Simulation summary

Experimentally, SnO2 (phase not stated) has a band gap of 3.5 eV (before swift heavy ion irradiation). HSE12s gives SnO2 (tin dioxide) in No. 194 a theoretical band gap of 4.0 eV.

HSE06 gives a (010) film of SiS2 (about 12 Å thick, with Se for the outermost S) a theoretical smallest direct gap of 3.297 eV.

PBEsol predicts that a LaSeO3F(010) slab in No. 2 (13.4 Å film) has an electron affinity of 1.5 eV.

Measurements on InGaO3 (β-Ga2O3 type, C2/m) find a band gap of 3.3 eV (approximate). HSE06 predicts that hexagonal InGaO3 has a theoretical widest gap near the Fermi level of 3.254 eV and a theoretical gap between filled and empty levels of 3.254 eV.

r2SCAN gives Ta4ReMo2Ir in Pmmm a density of states within about 0.4 eV of the Fermi level of 0.424 states/eV per atom, a shear modulus (Hill average) of 126.2 GPa, a Young's modulus (Hill average) of 327.4 GPa, a Poisson's ratio (Hill average) of 0.297, a longitudinal speed of sound in a polycrystal of 5.161 km/s and a transverse speed of sound in a polycrystal of 2.772 km/s.

HSE06 predicts that a MnCo4(100) slab in No. 87 (8.2 Å film) has a density of states within about 0.2 eV of the Fermi level of 0.172 states/eV per atom, a spin polarisation near the Fermi level of 22.35 % and a largest spin moment on one atom of 4.147 μB.

PBEsol gives a Mg2SnSiP4(100) slab in No. 82 (8.7 Å film) an electron affinity of 3.9 eV.

BEEF-vdW predicts that a neutral iridium vacancy defect (site 1 of 3) in Sr2Ir4InGe3 in No. 115 (30-atom cell, from the pure elements) (remark: doubtful: it includes the strain energy of another functional's geometry) has a formation energy of 1.1 eV.

In the lab, Sm2O2S (P-3m1) shows a = 3.893, c = 6.717 Å (La2O3 type) and a density of 6.87 g/cm³ (X-ray). PBEsol gives Sm2O2S (samarium oxysulfide) in No. 164 a lattice constant a of 3.848 Å, a lattice constant c of 6.612 Å, a density of 7.146 g/cm³, a mean distance to the nearest neighbour of 2.419 Å and a mean distance from S to its 6 nearest neighbours of 2.892 Å.

r²SCAN+rVV10 gives the (110) surface of VCr2Mn in F-43m (8.0 Å film) (remark: doubtful: the run may have ended in a false, metastable or unconverged electronic or spin state) a density of states within about 0.2 eV of the Fermi level of 0.677 states/eV per atom, a spin polarisation near the Fermi level of 14.46 % and a largest spin moment on one atom of 3.641 μB.

r2SCAN predicts that a Pd2CuAl3(101) slab in No. 123 (8.6 Å film) has a density of states within about 0.2 eV of the Fermi level of 0.399 states/eV per atom.

PET-OMAD-S (machine-learned potential) gives Mg12S10TeSe in No. 5 a shear modulus (Hill average) of 15.89 GPa, a Young's modulus (Hill average) of 43.33 GPa, a highest zone-centre vibration of the computed cell of 360.2 cm⁻¹, an energy of mixing from Mg6S5Se and Mg6S5Te in the C222 structure of 0.895 meV/atom, a Poisson's ratio (Hill average) of 0.363 and a longitudinal speed of sound in a polycrystal of 5.550 km/s.

PET-MAD-S 1.6 (machine-learned potential) predicts that lithium substituting for silver in AgCu7 in No. 65 (1 in 4) has a substitution energy of -0.5 eV.

r2SCAN gives BeZnGe2As4 in No. 82 an elastic constant C33 of 124.9 GPa, an elastic constant C44 of 63.68 GPa, a Poisson's ratio (Hill average) of 0.223, a longitudinal speed of sound in a polycrystal of 5.281 km/s, a transverse speed of sound in a polycrystal of 3.155 km/s and an elastic Debye temperature of 376.1 K.

r2SCAN gives antimony substituting for tellurium (3-fold site) in Fr2Zn2Te3 in No. 2 (1 in 15) a theoretical widest gap near the Fermi level of 1.071 eV and a theoretical gap between filled and empty levels of 0.000 eV.

HSE06 predicts that a neutral In vacancy in PdCu2In in P4/mmm (32-atom cell) has a density of states within about 0.4 eV of the Fermi level of 0.272 states/eV per atom.

In experiments on undoped La2O3 (P-3m1), the band gap is 5.9 eV. B3PW91 gives Pb substituting for La in hexagonal La2O3 in P-3m1 (1 in 18) a theoretical widest gap near the Fermi level of 3.204 eV, a theoretical gap between filled and empty levels of 1.604 eV, a net spin moment of the cell of 1 μB and a largest spin moment on one atom of 0.226 μB.

r²SCAN+SOC gives Cd substituting for Mg (next to 3 Mg, 3 Pd and 1 Zn) in Mg6Pd2Zn in P-3m1 (1 in 24) a density of states within about 0.4 eV of the Fermi level of 0.282 states/eV per atom.

r²SCAN+D3(BJ) gives a neutral sulfur vacancy defect (site 2 of 6) in W3MoS6Te2 in No. 156 (36-atom cell) a theoretical gap between filled and empty levels of 0.000 eV.

r2SCAN predicts that barium substituting for calcium in CaNbRh in No. 129 (1 in 8) has a substitution energy of 0.8 eV.

HSE06 predicts that a CaGaAl2(001) slab in No. 62 (16.9 Å film) (remark: doubtful) has a density of states within about 0.2 eV of the Fermi level of 0.239 states/eV per atom.

r2SCAN gives NaSO2Br in P21/m (remark: doubtful: it relaxed to a cell whose proportions differ from the given one's by over 8%) a volume of 21 Å³/atom.

WC gives the (010) surface of Sc5SnTe5 in C2/m (8.7 Å film) a density of states within about 0.2 eV of the Fermi level of 0.398 states/eV per atom.

r²SCAN+rVV10 predicts that zinc substituting for copper in LaCu3O4 in No. 223 (1 in 12) has a substitution energy of -1.0 eV.

HSE03 predicts that a Ta4Mo3(0001) slab in No. 166 (13.1 Å film) (remark: doubtful: it includes the strain energy of another functional's geometry) has a surface energy of 3.1 J/m2.

DD-RSH-CAM gives Al4TeS3Se2 in No. 8 a theoretical band gap of 3.9 eV.

HSE06 gives a SrSnS2(010) slab in No. 11 (8.3 Å film) a theoretical band gap of 1.9 eV.

WC predicts that a ScHfAg(001) slab in No. 62 (18.1 Å film) has a work function of 3.8 eV.

HSE06 predicts that Ga substituting for Zn (next to 4 Se) in Hg4Zn2Se3Te3 in P3m1 (1 in 6) has a theoretical gap between filled and empty levels of 0.000 eV.

HSE06 predicts that SnGe7Se3Te5 in Pm has a theoretical widest gap near the Fermi level of 0.412 eV and a theoretical gap between filled and empty levels of 0.412 eV.

PBEsol+U gives a 2D form of VNICl3 an electron affinity of 5.0 eV.

r2SCAN gives a Zr2CoGa3(10-10) slab in No. 194 (13.5 Å film) a density of states within about 0.2 eV of the Fermi level of 0.876 states/eV per atom.